crystal	space group	system	functional	result
rhombohedral Hf3Cu3Sn3Sb(01-12) surface	R3c, rhombohedral	-	DFT (r2SCAN)	surface energy σ 1.23 J/m^2
rock-salt ZrN	Fm-3m	-	DFT (PBE)	magnetic moment 0.00 μB per atom
orthorhombic CuGaCl4	C2221, orthorhombic	-	DFT (r2SCAN)	ΔE_f -1.09 eV/atom
orthorhombic SrYO2Cl	Cmcm, orthorhombic	-	r2SCAN+rVV10	magnetic moment 0.00 μB per atom
Si: the Si(001) surface with 3 O and 3 H added, structure c278ef	-	-	our DFT code (PBEsol)	energy change from the start -0.27 eV
ThNiBC	P4/nmm	-	DFT (r2SCAN)	magnetic moment 0.00 μB per atom
tetragonal LiNi2P2(001) surface	I4/mmm, tetragonal	spin polarization neglected	DFT (PBE)	work function φ 3.74 eV
cubic (3C) SiC with aluminum doping of 10^16.5 cm⁻³, grown at 1200 °C and anion share 0.9	-	-	VASP (PBEsol with hybrid band edges)	log₁₀ of the hole density in cm⁻³ 16.49; acceptor level measured from the valence-band edge 0.0839 eV; common logarithm of the compensating charge per cubic centimetre 12.09; thermodynamic supersaturation -0.812 eV
hexagonal Ca2CuCd2P3	P-6m2, hexagonal	-	r2SCAN+rVV10	ΔE_f -0.67 eV/atom
TlHf2ZrS6	P-62m	-	r2SCAN, with faces that a learned potential relaxed and DFT didn't	E_form of a 5 nm particle from MLFF-relaxed slabs not re-relaxed in DFT -1.535 eV/atom
H3CO-Si-NH-Si-OCH3 dimer configuration (strain ε = +1.5%)	-	-	DFT (PBE)	strain plus steric repulsion energy 0.24 eV per dimer; ionization energy E_I 3.46 eV
Al2SeS	R3m	-	optB88-vdW	calculated minimum direct band gap 2.24 eV
Ir6Sn3B2Sb2	P-62m	-	DFT (r2SCAN)	mass density 13.59 g/cm³; decomposition energy (negative if stable) 109 meV atom⁻¹; E_coh per atom 5.61 eV/atom; total density of states (TDOS) at E_F 0.38 per eV per atom
rhombohedral HgHf2TiS6	R-3, rhombohedral	-	r2SCAN+rVV10	magnetic moment 0.00 μB per atom
CdBeO2	Pna21	-	r2SCAN+rVV10	magnetic moment 0.00 μB per atom
pašavaite (Pd3Pb2Te2)	-	(001) surface	DFT (r2SCAN)	surface energy σ 0.14 J/m^2
tetragonal Ir3Si(001) surface	I4/mcm, tetragonal	-	DFT (r2SCAN)	surface energy σ 2.79 J/m^2
tetragonal LiBiO2	P4/nmm, tetragonal	-	r2SCAN+rVV10	magnetic moment 0.00 μB per atom
MgCu4Sn-type LaMgNi4	-	-	DFT (r2SCAN)	ΔE_f -0.24 eV/atom
3C-BP (thickness 10 µm, doping 1e16 cm⁻³)	-	-	DFT (PBEsol)	energy relative to the phase-separated binaries 0.0 meV atom⁻¹
BaIrAl	P4/nmm	(001) surface	r2SCAN+rVV10	surface energy σ 0.26 J/m^2
Ge in Al32Ga16N48 at +1.3% strain	-	-	HSE (32% exact exchange)	ΔE vs. unstrained binaries 9 meV per cation
tetragonal Sr3BN3	P4/mmm, tetragonal	gap: HSE06, wavelength: 589, thickness: 500	an independent-particle absorption spectrum (r2SCAN, shifted to HSE06's gap)	calculated absorption onset offset E_onset − E_g 0.55 eV; refractive index n (λ = 589 nm) 2.51; Δn(589 nm) 0.817
monoclinic CaRhF5	C2/c, monoclinic	-	DFT (r2SCAN)	ΔE_f -2.82 eV/atom